DFT results

* CaPdNiP₂, (100)-oriented film, about 8 Å thick: HSE06 E_vac − EF 3.94 eV
* Hf₂TaSe₆, V_Se (q = 0) (next to 3 Hf) in a sheet, 27-atom cell: HSE06 (remark: doubtful) E_vac − EF 4.98 eV